Simulation summary

With r2SCAN-D4//ωB97X-D3(BJ), we obtain for the gas-phase ion-pair formation e⁻ + HMe-amd → Me-amd⁺ (rearranged) + H⁻ + e⁻ (parent molecule: N,N'-dimethylacetamidine) (remark: not checked against measurements) a thermochemical threshold at 0 K of 11.38 eV. With B2GP-PLYP-D3(BJ)//ωB97X-D3(BJ), we obtain for the electron-induced ion-pair dissociation of gaseous Ir(C2H4)2 into C2H4⁺ and Ir(C2H4)⁻ (remark: not checked against measurements; a ground state's spin is unsure) a thermochemical threshold at 0 K of 12.13 eV.